BiTeCl (bismuth tellurochloride), nanosheet; GGA-PBE (remark: doubtful); CBM depth below vacuum: 3.95 eV
ScInGa₂O₆ (space group #164), (0001) in-plane biaxial strain of +2%; GW (G₀W₀@PBEsol); calculated lowest direct bandgap: 3.680 eV
InAlGa2N3P (space group Pm); WC; calculated band gap E_g: 0.00 eV
BiSb₃Se₄Te₂ (space group #6), (001) in-plane biaxial strain of +1.6%; PBE+D3(BJ); total energy per atom referenced to zero strain: 3.233 meV/atom; mean biaxial stress (tension positive): 1.192 GPa
NiO (nickel oxide), nanosheet, fixed CuO cell; GGA-PBEsol; WF: 5.04 eV
Ni₃AlC (space group #221); LDA (remark: doubtful: the average over energy may be far from the value at the Fermi level itself, and can even change the other way); DOS within ~0.2 eV of E_F: 0.409 states/eV per atom
LaYO₃ (lanthanum yttrium oxide) (space group #156); MS2; V/N: 14.8 A^3/atom
ZrMoN₂ (space group #187), (0001) in-plane biaxial strain of +1%; GGA-PBEsol; DOS within ~0.2 eV of E_F: 0.570 states/eV per atom; mean carrier speed at the Fermi energy: 2.808 10⁵ m/s; total energy per atom referenced to zero strain: 3.094 meV/atom; mean biaxial stress (tension positive): 4.324 GPa
Cu₂InAlO₄ (space group #164); WC; V/N: 11.7 A^3/atom
CdCePd (space group #189); GGA-PBEsol; DOS within ~0.2 eV of E_F: 2.686 states/eV per atom; spin polarization near the Fermi level: 56.53 %; highest spin magnetic moment among all atomic sites: 0.495 μ_B
CoNi₃Si₈ (space group #221); r²SCAN (remark: doubtful: it includes the strain energy of another functional's geometry); E_f: -0.40 eV/atom
SrCoOTe (space group #63); GGA-PBEsol; calculated band gap E_g: 0.00 eV
Sc2HfO5 (space group Cmc21); r²SCAN (remark: doubtful: it includes the strain energy of another functional's geometry); E_f: -3.89 eV/atom
Sr₂LaTaO₆ (space group #148); GGA-PBEsol; E_f: -3.19 eV/atom
Fe5PtNi4 (space group P4/mmm), +5.4% shear strain between [100] and [001]; GGA-PBE; DOS within ~0.2 eV of E_F: 0.635 states/eV per atom; spin polarization near the Fermi level: -49.99 %; highest spin magnetic moment among all atomic sites: 2.670 μ_B
Lu2ScAlO6 (space group P-6m2); GGA-PBEsol; B_0: 179 GPa